First-principles data

formula	space group	case	functional	remark	result
AgAuSiSSe2	No. 4	-	SG4	doubtful: the cells may differ in a second way, such as a distortion that only some of them made, so their differences needn't come from the stated change	median energy of optical excitations 4.825 eV
bismuth fluoride	No. 194	under 7.5 GPa	DFT (PBEsol)	-	median energy of optical excitations 7.830 eV
potassium niobium oxide	No. 221	[001] axis strained uniaxially by -1%	HSE06+BSE	-	median energy of optical excitations 5.330 eV
Cd3GeS3Te	No. 38	-	revTPSS	-	median energy of optical excitations 4.129 eV
ordered Sr0.5Ca0.5Se2	No. 125	-	DFT-LDA	-	median energy of optical excitations 4.035 eV
BaBPO5	P3221	-	DFT (PBEsol)	-	median energy of optical excitations 12.36 eV
Ca2AuO2I	No. 166	-	DFT (PBEsol)	-	median energy of optical excitations 6.288 eV
barium hexafluorozirconate	No. 225	-2.25% equibiaxial strain in (110), other strain components zero	HSE06+BSE	-	median energy of optical excitations 9.998 eV
wurtz-stannite copper zinc silicon sulfide	-	[001] axis strained uniaxially by +1.5%	MGGAC	-	median energy of optical excitations 6.788 eV
CdMgSe2	Pmmn	-	rev-vdW-DF2	-	median energy of optical excitations 3.639 eV
strontium aluminate	No. 4	ε_biax = -1% in the (010) plane	TM	-	median energy of optical excitations 10.69 eV
GeZrO3	P4mm	-	HLE17	-	median energy of optical excitations 6.813 eV
β-SnS	Cmcm	+1.6% uniaxial strain along [010]	r2SCAN+rVV10	-	median energy of optical excitations 2.911 eV; E_strain 0.832 meV/atom; uniaxial tensile stress (negative in compression) 0.738 GPa
CZGS	No. 40	ε_biax = -3% in the (001) plane	DFT (PBEsol)	-	median energy of optical excitations 3.857 eV; E_strain 10.93 meV/atom; direction-averaged in-plane stress σip (positive for tension) -3.188 GPa
LuScC3N6	No. 146	-	DFT (PBEsol)	-	median energy of optical excitations 5.991 eV
magnesium aluminum oxide spinel	-	ε = +1.5% along [111], all other strain components zero	DFT (PBEsol)	-	median energy of optical excitations 12.32 eV; E_strain 2.312 meV/atom; uniaxial tensile stress (negative in compression) 5.612 GPa
MgIn2Se4	I422	at 4 GPa	TM	-	median energy of optical excitations 3.950 eV
InAl4BAs6	No. 8	cell parameters taken from InAl4BP6	DFT (PBEsol)	-	median energy of optical excitations 4.448 eV
PbGeO3	Pmmn	-	SCAN	-	median energy of optical excitations 6.822 eV
In2GaAlN4	No. 38	[100] axis strained uniaxially by -1%	AK13	-	median energy of optical excitations 7.254 eV
CsClF6	R-3	-	mBJ	-	median energy of optical excitations 8.216 eV
Sr2FeAsO6	No. 87	FM	evGW@r2SCAN	-	median energy of optical excitations 12.10 eV
γ-silicon nitride	No. 227	ε_biax = -1.5% in the (111) plane	TM	-	median energy of optical excitations 10.53 eV; E_strain 10.29 meV/atom; direction-averaged in-plane stress σip (positive for tension) -13.37 GPa
In4GaB2P7	No. 44	ε_biax = +1% in the (010) plane	DFT (PBEsol)	-	median energy of optical excitations 3.844 eV; E_strain 1.739 meV/atom; direction-averaged in-plane stress σip (positive for tension) 1.459 GPa
SeO2	Pmc21	-1.5% biaxial strain in the (100) plane	r2SCAN+D3(BJ)	-	median energy of optical excitations 7.248 eV; E_strain 1.872 meV/atom; direction-averaged in-plane stress σip (positive for tension) -1.026 GPa
magnesium hexafluorostannate	No. 163	-	DFT (PBEsol)	-	median energy of optical excitations 13.09 eV
Ga2Al4P5As	No. 156	-4.5% equibiaxial strain in (0001), other strain components zero	r2SCAN meta-GGA	-	median energy of optical excitations 5.328 eV; E_strain 64.33 meV/atom; direction-averaged in-plane stress σip (positive for tension) -11.98 GPa
ZnTa2O6	P42/mnm	+1% biaxial strain in the (100) plane	r2SCAN meta-GGA	-	median energy of optical excitations 7.133 eV; E_strain 2.002 meV/atom; direction-averaged in-plane stress σip (positive for tension) 2.899 GPa
sodium hydrogen selenide	No. 99	-	N12	-	median energy of optical excitations 6.503 eV
SrTaNO2	No. 26	[010] axis strained uniaxially by -1%	r2SCAN meta-GGA	-	median energy of optical excitations 6.454 eV; E_strain 1.136 meV/atom; uniaxial tensile stress (negative in compression) -2.534 GPa
hafnium triselenide	No. 11	ε_biax = -1% in the (001) plane	TASK	-	median energy of optical excitations 5.100 eV
CaIrO3-type magnesium metagermanate	-	ε_biax = -2% in the (100) plane	r2SCAN meta-GGA	-	median energy of optical excitations 12.06 eV; E_strain 12.11 meV/atom; direction-averaged in-plane stress σip (positive for tension) -10.51 GPa